DFT results

Formula & Symmetry & System & Theory & Remark & Result \\
\hline
Sr-Mg-Au-Sn compound SrMgAu2Sn2 & P-3m1 & - & GGA-PBEsol & - & DOS within ~0.2 eV of EF 0.339 states/eV per atom; modulus of rigidity (Hill average) 20.61 GPa; Young's modulus (Voigt–Reuss–Hill average) 55.71 GPa; C11 127.7 GPa; C12 78.24 GPa; C13 31.66 GPa \\
MgMo4GeC2 & P-6m2 & - & HSE06 hybrid DFT & - & DOS within ~0.2 eV of EF 0.405 states/eV per atom \\
delafossite PdCoO2 & R-3m & at 2.5 GPa & TM & - & DOS within ~0.2 eV of EF 0.131 states/eV per atom \\
Hf-Nb-Ag compound Hf2NbAg & P4/mmm & - & DFT-LDA & - & DOS within ~0.2 eV of EF 0.923 states/eV per atom; average Fermi velocity 3.833 10⁵ m/s \\
ordered LaNiGe0.5Si0.5 & P-6m2 & - & r2SCAN meta-GGA & - & DOS within ~0.2 eV of EF 0.956 states/eV per atom; modulus of rigidity (Hill average) 30.33 GPa; Young's modulus (Voigt–Reuss–Hill average) 82.11 GPa; C11 141.0 GPa; C12 92.60 GPa; C13 62.12 GPa \\
Ag3Cu2In & P-6m2 & - & r2SCAN+SOC & - & DOS within ~0.2 eV of EF 0.227 states/eV per atom \\
Ti3Co & Immm & - & r2SCAN+rVV10 & - & DOS within ~0.2 eV of EF 1.075 states/eV per atom; average Fermi velocity 2.569 10⁵ m/s \\
Pb3GeO & Imma & - & HSE06 hybrid DFT & doubtful & DOS within ~0.2 eV of EF 0.184 states/eV per atom \\
titanium nickel silicide (TiNiSi4) & P4/mmm & +1.6% (100) biaxial strain, out-of-plane dimension fixed & DFT-LDA & - & DOS within ~0.2 eV of EF 0.381 states/eV per atom \\
V-Ni compound V5Ni & Cmmm & at p = 6 GPa & HISS & - & DOS within ~0.2 eV of EF 0.737 states/eV per atom \\
Ga2InNAs2 & Imm2 & - & r2SCAN+D3(BJ) & - & DOS within ~0.2 eV of EF 0.047 states/eV per atom \\
PbZr2AsTe2 & P-4m2 & - & vdW-DF-cx & - & DOS within ~0.2 eV of EF 0.418 states/eV per atom \\
tin cadmium sulfide (SnCdS2) & P-3m1 & constrained to the SnHgS2 lattice & HSE06 hybrid DFT & - & DOS within ~0.2 eV of EF 0.160 states/eV per atom; average Fermi velocity 4.802 10⁵ m/s \\
Ti-Co-Al compound Ti2CoAl3 & R-3m & - & TM & - & DOS within ~0.2 eV of EF 0.951 states/eV per atom \\
Y-Zn-Ga compound YZn2Ga2 & I4/mmm & at p = 3 GPa & LDA (VWN) & - & DOS within ~0.2 eV of EF 0.248 states/eV per atom \\
Nb-Ir compound NbIr2 & I4/mmm & - & DFT-LDA & - & DOS within ~0.2 eV of EF 1.298 states/eV per atom; average Fermi velocity 3.107 10⁵ m/s \\
MgLaPdSi2 & I-4m2 & - & r2SCAN meta-GGA & - & DOS within ~0.2 eV of EF 0.250 states/eV per atom; Drude plasma energy ħω_p averaged over directions 3.929 eV; intraband plasma frequency ωp (E ∥ ab) 4.105 eV; c-axis Drude plasma frequency 3.551 eV; bulk resistivity × MFP, directional mean 22.02 10⁻¹⁶ Ω m²; resistivity–mean free path product in the basal plane 21.31 10⁻¹⁶ Ω m² \\
La-Ag-Al compound LaAg2Al2 & I4/mmm & +2% uniaxial deformation along [110] & DFT-LDA & - & DOS within ~0.2 eV of EF 0.605 states/eV per atom; elastic strain energy 1.625 meV/atom; uniaxial tensile stress (negative in compression) 1.298 GPa \\
Ta-Ni compound Ta5Ni & C2/m & - & WC & - & DOS within ~0.2 eV of EF 0.901 states/eV per atom \\
La-Pd-Zn-Ga compound LaPdZnGa2 & I-4m2 & - & HSE12+SOC & - & DOS within ~0.2 eV of EF 0.453 states/eV per atom \\
3R-TaS2 & R3m & +1% biaxial strain in the (0001) plane & HSE06+D3(BJ) & - & DOS within ~0.2 eV of EF 0.603 states/eV per atom; average Fermi velocity 3.398 10⁵ m/s; elastic strain energy 3.388 meV/atom; average in-plane normal stress (+ tensile, − compressive) 2.944 GPa \\
CaCuB & P-6m2 & - & LDA (VWN) & - & DOS within ~0.2 eV of EF 0.737 states/eV per atom \\
B2 AuMg & Pm-3m & +1.5% biaxial strain in the (001) plane & HSE12+SOC & - & DOS within ~0.2 eV of EF 0.240 states/eV per atom; average Fermi velocity 15.43 10⁵ m/s \\
Ta-W compound TaW4 & R-3m & (11-20) biaxial strain, ε = -1% & DFT-LDA & - & DOS within ~0.2 eV of EF 0.397 states/eV per atom \\
palladium zinc antimonide (PdZnSb2) & P-3m1 & - & DFT-LDA & - & DOS within ~0.2 eV of EF 0.391 states/eV per atom; average Fermi velocity 6.722 10⁵ m/s \\
Zr-Ru compound Zr5Ru & Cmmm & constrained to the Nb5Ru lattice & DFT-LDA & - & DOS within ~0.2 eV of EF 1.014 states/eV per atom \\
calcium lanthanum nickel silicide (CaLaNi2Si4) & Amm2 & (100) biaxial strain, ε = +1% & GGA-PBEsol & - & DOS within ~0.2 eV of EF 0.424 states/eV per atom; elastic strain energy 2.037 meV/atom; average in-plane normal stress (+ tensile, − compressive) 1.916 GPa \\
PbGe2Si2 & Imm2 & constrained to the SnGe2Si2 lattice & r2SCAN+SOC & - & DOS within ~0.2 eV of EF 0.039 states/eV per atom \\
cobalt indium nitride (Co3InN) & Pm-3m & - & PBEsol+SOC & - & DOS within ~0.2 eV of EF 0.672 states/eV per atom; maximum site-projected spin moment 0.880 Bohr magnetons; largest orbital moment magnitude on any atom 0.042 Bohr magnetons \\
Ti-Co-Ag-Cu compound TiCoAgCu & P4mm & at p = 6 GPa & HSE06 hybrid DFT & - & DOS within ~0.2 eV of EF 0.706 states/eV per atom; average Fermi velocity 2.651 10⁵ m/s \\
lanthanum cobalt phosphide (LaCoP) & I4_1md & (001) biaxial strain, ε = +1.6% & HSE06 hybrid DFT & - & DOS within ~0.2 eV of EF 0.558 states/eV per atom; elastic strain energy 6.037 meV/atom; average in-plane normal stress (+ tensile, − compressive) 3.058 GPa \\
titanium tin selenide (TiSn2Se6) & P-31m & constrained to the TiSn2S6 lattice & r2SCAN+D3(BJ) & - & DOS within ~0.2 eV of EF 0.170 states/eV per atom \\